First-principles data

HSE predicts that oxygen-vacancy–chlorine complex near the interface of an amorphous HfO$_2$ film on amorphous In$_2$O$_3$ (5.4 Å from interface 1 on the amorphous HfO$_2$ side) (remark: one site in one model; a nearby site is lower; a lower state of another sort isn't counted; a lower structure may be missing; not checked against measurements) has a binding energy with respect to atomic Cl (positive = exothermic binding) at E$_F$ = E$_V$ of amorphous In$_2$O$_3$ of 1.01 eV, an energy released on binding a free Cl atom, with the Fermi level at mid-gap of amorphous In$_2$O$_3$ of 2.02 eV and a binding energy E$_b$ referenced to an isolated Cl atom, positive for a bound state, for the Fermi level at the conduction band minimum of amorphous In$_2$O$_3$ of 3.04 eV. HSE predicts that O vacancy with added Cl near the amorphous SiO$_2$/amorphous InGaZnO$_4$ interface (model 2) (1.2 Å from interface 1 on the amorphous InGaZnO$_4$ side) (remark: one site in one model; the defect moves or rebonds away from this site; a nearby site is lower; a lower structure may be missing; not checked against measurements) has a binding energy with respect to atomic Cl (positive = exothermic binding) at E$_F$ = E$_V$ of amorphous InGaZnO$_4$ of 0.47 eV, an energy released on binding a free Cl atom, with the Fermi level at mid-gap of amorphous InGaZnO$_4$ of 1.78 eV and a binding energy E$_b$ referenced to an isolated Cl atom, positive for a bound state, for the Fermi level at the conduction band minimum of amorphous InGaZnO$_4$ of 3.09 eV. r²SCAN gives oxygen-vacancy–chlorine complex near the interface of an amorphous Al$_2$O$_3$ film on amorphous InGaZnO$_4$ (6.4 Å from interface 1 on the amorphous InGaZnO$_4$ side) (remark: one site in one model; the defect moves or rebonds away from this site; a lower structure may be missing; includes a wider rearrangement of the stack; not checked against measurements) a binding energy of Cl relative to a free Cl atom (positive if bound), charge state +2 before and after binding of 0.53 eV, a binding energy with respect to atomic Cl (positive = exothermic binding) at E$_F$ = E$_V$ of amorphous InGaZnO$_4$ of 0.53 eV, an energy released on binding a free Cl atom, with the Fermi level at mid-gap of amorphous InGaZnO$_4$ of 1.09 eV and a binding energy E$_b$ referenced to an isolated Cl atom, positive for a bound state, for the Fermi level at the conduction band minimum of amorphous InGaZnO$_4$ of 1.84 eV.